First-principles data

With HSE, we obtain for a (001)-oriented Ba2O4V surface [I4/mmm, No. 139] (6.6 Å slab) (remark: doubtful: this k-mesh is coarse for a metal) an EA of 0.75 eV.
Calculations on a (010)-oriented GeO6Ti2 surface [C2/c, No. 15] (12.3 Å slab) with DFT-LDA yield an EA of 3.70 eV.
With HSE, we obtain for the (11-20) surface of FrZnAs [P-6m2] (4.2 Å film) an EA of 1.52 eV.
Calculations on a (10-10)-oriented I2RbTl surface [R-3m, No. 166] (4.3 Å slab) with HSE yield an EA of 3.19 eV.
Calculations on a (010) slab of Ba2CaWO6 (barium calcium tungstate) [C2/m, No. 12] (8.8 Å slab) with GGA-PBEsol yield an EA of 2.89 eV.
With HSE, we obtain for the (010) surface of TbHO2 [P21/m] (7.3 Å film) an EA of 1.19 eV.
Calculations on a (101) slab of ZnAl2Se4 (zinc aluminum selenide) [I-42m, No. 121] (9.7 Å slab) with DFT-LDA yield an EA of 4.23 eV.
Calculations on a sheet of Pt3S2Te4 with GGA-PBEsol yield an EA of 4.28 eV.
Calculations on the (100) surface of BaLaNiRuO6 [I-4] (11.1 Å film) with HSE yield an EA of 4.19 eV.
Calculations on a (110) film of BaInTaO5 (about 11 Å thick (on the ordered crystal's own axes), with Pb for the outermost Ba) with r²SCAN yield an EA of 3.36 eV.
Calculations on a (11-20)-oriented AlAs4Ga4Sb surface [R3m, No. 160] (4.1 Å slab) with optPBE-vdW yield an EA of 3.87 eV.
Calculations on a (11-20)-oriented As4BGa4Sb surface [R3m, No. 160] (7.9 Å slab) with rev-vdW-DF2 yield an EA of 4.15 eV.